Computed values

Formula & Symmetry & Case & Theory & Remark & Result \\
\hline
Ag2HgSiTe3Se & Cm & - & HSE06 with spin-orbit coupling & - & HSE06 lowest direct band gap minus fundamental band gap, both including spin–orbit coupling 0.00 eV \\
AgIn3P2Te2 & P-4m2 & - & r²SCAN+rVV10 & - & mean atomic volume 29.2 Å³ per atom \\
(001)-oriented Na7Sr8Mn8AgH48 surface & Cm & - & r2SCAN & may be polar & surface energy 0.41 J m⁻² \\
Gd7Sc8RhO16 & C2/m & - & r2SCAN & - & crystal density 5.53 g/cm3; formation energy with respect to competing phases 405 meV per atom; E_coh 6.32 eV atom⁻¹; total density of states (TDOS) at EF 0.18 per eV per atom \\
MoNi2Ir & Pnma & - & r2SCAN & - & net magnetization 0.00 μ_B/atom \\
(001)-oriented MnCo4Ga5 surface & P4/mmm & - & r2SCAN & on the Mn side of (001), next to Mn & energy barrier for dissociating gaseous CH4 on the surface (r²SCAN) 1.105 eV; CH4 dissociated-state energy with the fragments next to each other (r2SCAN meta-GGA) 0.17 eV; transition-state energy ETS for dissociative adsorption of CH4 (r²SCAN) 1.10 eV \\
Ag16Ga7Al8SbS32 & I-4 & - & r²SCANh & - & formation enthalpy -0.77 eV atom⁻¹ \\
La9Ni5O19 & Fmm2 & interstitial cobalt atom (Co_{i}) & r²SCAN+U & - & lattice volume expansion due to a single cobalt interstitial 1.9 Å³; Co-induced change in net cell magnetic moment (one atom added) 5 Bohr magnetons \\
Lu2RuSn2 & Pbam & - & r2SCAN & - & incompressibility 93 GPa \\
In16As15P & I-43m & - & r²SCAN+rVV10 & - & crystal density 5.56 g/cm3; formation energy with respect to competing phases 0 meV per atom; E_coh 3.23 eV atom⁻¹ \\
Mg2NbN3 & P21/c & - & r2SCAN & - & shear modulus μ 133 GPa; modulus of elasticity in tension 316 GPa \\
Cu16HgZn7Ge8S32 & P-42m & (111) surface & r2SCAN & may be polar & surface energy 0.58 J m⁻² \\